DFT results

DFT-LDA run on NaMgAs [#129], +1% (001) biaxial strain finished: directionally averaged hole effective mass (harmonic mean) = 0.254 m_0, total energy per atom referenced to zero strain = 0.971 meV per atom, half-trace of the in-plane stress tensor (compression negative) = 0.735 GPa